Computed values

formula; symmetry; case; theory; remark; ¹⁰³Rh principal hyperfine coupling of smallest magnitude [MHz]; principal component of the ¹⁰³Rh A tensor intermediate in absolute value [MHz]; largest-magnitude principal value of the ¹⁰³Rh hyperfine tensor [MHz]; core-polarisation contribution to the isotropic ¹⁰³Rh hyperfine constant [MHz]
rutile TiO2; P42/mnm; Rh at the Ti position, charge +1, spin 1, about Cs symmetry, nucleus: Rh with 6 O at 1.82 to 1.99 Å, part of the defect and with the most spin; HSE06 hybrid DFT; "transition-metal guests' couplings missed their lab check; the orbital term is left out, and may be large"; 17.0; 45.8; 50.1; 12.2